Q: What does r²SCAN give for Rb2BaPtO4 in I-4m2?
A: The lowest q = 0 optical phonon frequency ν_opt (minus sign if imaginary) is 56.54 cm^-1.

Q: What does HSE06+D3 give for WS3 in P4/ncc?
A: The cell volume per atom is 24.2 Å3/atom.

Q: What does PBEsol give for Be2CdSe2Te in Cmc21?
A: The bulk modulus B is 63 GPa.

Q: What does r2SCAN+rVV10 give for Ta5Ni2 in I4/mmm?
A: The cell volume per atom is 15.7 Å3/atom.

Q: What does PET-MAD-S 1.6 (machine-learned potential) give for Pb8SSe3Te4 in R-3m (remark: without LO-TO splitting)?
A: The top zone-centre optical mode is 140 cm^-1.

Q: What does evGW0@r2SCAN give for Na2AgP in Cmcm?
A: The calculated band gap is 1.15 eV.

Task: estimate the PBEsol result for Ta2Pd in Fmmm.
Answer: lowest q = 0 optical phonon frequency ν_opt (minus sign if imaginary) 87.07 cm^-1

Q: What does PET-OMAD-S (machine-learned potential) give for InB5Sb6 in P3m1 (remark: without LO-TO splitting)?
A: The top zone-centre optical mode is 601 cm^-1.

Q: What does HSE06 give for SiO2 in P6322 (under uniaxial strain of +2.4% in the [0001] direction, other dimensions fixed)?
A: The mean distance to the closest neighbouring atom is 1.613 Å, the minimum first-shell distance around O is 1.612 Å and the longest O–X distance (X = first-shell neighbor) is 1.621 Å.

Task: estimate the AM05 result for Ni5SiAs in P4/mmm.
Answer: DOS near EF (about ±0.2 eV) 0.581 states/eV per atom

Q: What does HSE06 give for YInSc2Te2 in P4mm (+1.6% equibiaxial strain in (001))?
A: The DOS near EF (about ±0.2 eV) is 0.542 states/eV per atom.

Q: What does r²SCAN give for LiYTe2 in I41/amd?
A: The directional harmonic mean hole mass ⟨1/mh*⟩⁻¹ is 0.349 m_0.

Q: What does PBEsol give for HfNb2V3N6 in P312?
A: The DOS near EF (about ±0.4 eV) is 0.451 states/eV per atom, the DOS spin polarization near EF is -2.06 %, the polycrystalline shear modulus in the Voigt-Reuss-Hill approximation is 195.4 GPa, the E_VRH is 483.4 GPa, the single-crystal elastic constant C11 is 479.0 GPa and the single-crystal elastic constant C12 is 183.7 GPa.

Q: What does rev-vdW-DF2 give for Ta2Nb4Mo3W3 in Cm (remark: doubtful: it includes the strain energy of another functional's geometry)?
A: The heat of formation is -0.08 eV per atom.

Q: What does PBEsol give for SrMn2H6 in P6/mmm?
A: The heat of formation is -0.24 eV per atom.

Q: What does HSEsol+SOC give for MoPtAl2 in P4/mmm (-1% equibiaxial strain in (001))?
A: The calculated band gap is 0.00 eV.

Q: What does PBEsol give for NaHg2GaS4 in I-42m?
A: The single-crystal elastic constant C13 is 43.76 GPa, the single-crystal elastic constant C33 is 48.50 GPa, the single-crystal elastic constant C44 is 21.86 GPa, the polycrystalline Poisson's ratio ν (Hill average) is 0.367, the isotropic aggregate VP is 3.565 km/s and the aggregate shear-wave velocity VS is 1.633 km/s.

Task: estimate the PET-OMAD-S (machine-learned potential) result for MoCu in Pmma.
Answer: cell volume per atom 13.4 Å3/atom

Q: What does optB88-vdW give for Fe2CoIr6 in P-31m?
A: The magnetic moment is 0.75 μB per atom.

Q: What does HISS give for TiWPtCu in Pmmm?
A: The calculated band gap is 0.00 eV.

Q: What does TASK give for Sr3As2 in P-3m1?
A: The effective mass of electrons is 0.43 m_0.

Task: estimate the r2SCAN+D3(BJ)-ATM result for NbSe2Br2 in P-1.
Answer: heat of formation -1.01 eV per atom

Task: estimate the vdW-DF result for RuPtZnAl in F-43m.
Answer: DOS near EF (about ±0.2 eV) 0.331 states/eV per atom and mean Fermi velocity ⟨vF⟩ 7.151 10⁵ m/s

Q: What does OFR2 give for Ti2GaSb3 in P-4m2?
A: The calculated band gap is 0.00 eV.